{"formula": "Ti₆CO₂N₃", "sg": "C2/m, No. 12", "xc": "r2SCAN", "computed band gap [eV]": 0.0}
{"formula": "ordered W₀.₅Mo₀.₅Ni₇", "sg": "P4/mmm, No. 123", "xc": "r2SCAN", "tungsten electric field gradient (Vzz) [×10²¹ V/m²]": -0.02, "molybdenum electric field gradient (Vzz) [×10²¹ V/m²]": 1.10, "molybdenum electric field gradient (EFG) asymmetry parameter": 0.00, "Mo quadrupolar coupling magnitude [MHz]": 0.584, "highest zero-field quadrupole resonance frequency of the Mo nuclei [MHz]": 0.175}